Calculated properties

Task: estimate the r2SCAN result for Li$_6$BiSb (space group P4/mmm).
Answer: excess enthalpy over a mechanical mixture of Fm$\bar{3}$m Li$_3$Sb and Fm$\bar{3}$m Li$_3$Bi 0.982 meV per atom